Calculated properties

compound, case, functional, remark, outward kinetic energy left to the Cu once it has escaped (estimated after a recoil of 5.359 eV) [eV], outward kinetic energy left to the CuH once it has escaped (estimated after a recoil of 5.725 eV) [eV], outward kinetic energy left to the CuH once it has escaped (estimated after a recoil of 7.313 eV) [eV]
H/Cu(111) at a coverage of 9.1 atoms/nm², "recoil ejection of CuH from the surface, CuH kicked as a unit along the outward surface normal, shared ligands included, bound by 9 Cu-Cu, 1 Cu-H and 2 H-Cu bonds, Cu 0.93 Å below the topmost atom, 0.66 nm² supercell, T = 0 K", r²SCAN molecular dynamics, not checked against measurements, 0.03, 0.69, 1.97